1. monoclinic intermetallic Au₄In₄Sn₃Bi (Pm, No. 6): DFT (r2SCAN) ρ 9.983 g/cm³, mean nearest-neighbor separation 2.795 Å, lattice parameter along the a axis 7.806 Å, unit cell dimension b 4.449 Å, c 9.064 Å, lattice parameter β (conventional cell) 106.7 degrees
2. Sr2Au2PAs (P-6m2), neutral Au vacancy (next to 3 As), 24-atom cell, from the pure elements: PBEsol+D3(BJ) (remark: doubtful: it includes the strain energy of another functional's geometry) ΔEf 1.1 eV
3. TiGeO4 (Cmmm): rigid-ion Morse (force field) cell volume per atom 10 Å^3/atom
4. La6As2SbBi3 (P-1), P substituting for Bi (site 2 of 2), 1 in 9: r2SCAN+SOC average DOS within approximately ±0.4 eV of the Fermi level 0.177 states/eV per atom
5. NiSe2, Br substituting for Se in a sheet, 5.56% Br: DFT (r2SCAN) electron affinity 5.1 eV
6. tetragonal intermetallic Mn₂FeAl₃ (P4/mmm, No. 123), gallium substitutional on aluminum (13-fold site), 1 out of 12: DFT (r2SCAN) lattice parameter along the a axis 2.826 Å, c 9.761 Å, mean dopant-site bond length (CN = 13) 2.646 Å, change in average atomic volume 0.082 %
7. Ag5Al2 (I4/mmm): SOGGA (remark: doubtful: it includes the strain energy of another functional's geometry) formation energy per atom -0.1 eV/atom
8. monoclinic cadmium indium gallium oxide (CdInGaO₄) (Cm, No. 8), fluorine substitutional on oxygen (next to 2 Cd, 1 Ga and 1 In), 1 out of 16: r2SCAN+D3(BJ)-ATM substitution energy -0.5 eV
9. Ca3Cu7Zn2 (C2/m), neutral Cu vacancy (6-fold site), 36-atom cell: HISS average DOS within approximately ±0.4 eV of the Fermi level 0.345 states/eV per atom
10. hexagonal GeNi₃Te₂ (P6₃/mmc, No. 194): HSE06+D3(BJ) average DOS within approximately ±0.4 eV of the Fermi level 0.399 states/eV per atom
11. monoclinic Ge₅Si (P2₁/m, No. 11), (010) surface, H-capped slab of thickness 8.0 Å: hybrid DFT (HSE06) ionisation energy 4.8 eV
12. monoclinic tungsten(VI) dichloride dioxide (Cc, No. 9): r2SCAN+rVV10 lattice parameter along the a axis 14.49 Å, unit cell dimension b 3.868 Å, c 7.620 Å, ρ 4.620 g/cm³, mean nearest-neighbor separation 1.973 Å, lattice parameter β (conventional cell) 105.2 degrees [experiment: WO2Cl2 (orthorhombic): density = 4.67 g/cm³ (298 K)]
13. wurtzite gallium(III) arsenide (P6₃mc, No. 186), palladium substitutional on gallium, 1 out of 18: hybrid DFT (HSE06) calculated widest band gap in the vicinity of the Fermi level 0.625 eV, calculated energy separation between the highest filled and lowest empty states 0.000 eV [experiment: GaAs (phase not stated): band gap = 1.42 eV (approximate, undoped)]
14. orthorhombic samarium rhodium oxide (SmRhO₃) (Pnma, No. 62), (001) surface, 5.3 Å thick: DFT (PBEsol) mean nearest-neighbor separation 2.040 Å, film thickness measured between the outermost atomic centers 4.377 Å, minimum interatomic distance 1.959 Å
15. anatase (titania), gold substitutional on titanium, 1 out of 10: DFT (r2SCAN) lattice parameter along the a axis 3.822 Å, c 9.579 Å, mean dopant-site bond length (CN = 6) 2.047 Å, change in average atomic volume 2.291 %
16. tetragonal intermetallic Lu₂Cu₂In (P4/mbm, No. 127), (100) surface, 3.6 Å thick: DFT (r2SCAN) average DOS within approximately ±0.2 eV of the Fermi level 0.848 states/eV per atom
17. inverse Heusler CoGaMn₂, chromium substitutional on manganese (next to 4 Co and 4 Mn), 1 out of 16: DFT (r2SCAN) (remark: doubtful) substitution energy 0.9 eV
18. tetragonal strontium iridium cobalt silicide (SrIrCoSi₂) (I4̄m2, No. 119), manganese substitutional on cobalt, 1 out of 5: DFT (r2SCAN) substitution energy 0.2 eV
19. trigonal zirconium silicide (Zr₅Si₃) (P3̄1m, No. 162), aluminum substitutional on silicon, 1 out of 18: HSEsol average DOS within approximately ±0.4 eV of the Fermi level 0.362 states/eV per atom
20. orthorhombic AgCu₂PS₄ (Pmn2₁, No. 31): HSEsol calculated band gap Eg 2.5 eV
21. tetragonal ordered Sn₀.₅Ge₀.₅O (P4/nmm, No. 129), neutral hydrogen in an interstitial position, supercell size: 32 atoms, reference: pure elements: PET-OMat-S (machine-learned potential) (remark: doubtful: it includes the strain energy of another functional's geometry) ΔEf 0.6 eV
22. orthorhombic intermetallic Co₃Ni (Pmmn, No. 59): PBEsol+SOC magnetization M 1.4 μB/atom
23. tetragonal barium platinum silicide (BaPtSi₃) (I4mm, No. 107), silver substitutional on platinum, 1 out of 5: hybrid DFT (HSE06) average DOS within approximately ±0.4 eV of the Fermi level 0.278 states/eV per atom
24. Cs4FeO3 (P-1): r2SCAN+rVV10 maximum local spin moment 3.288 μ_B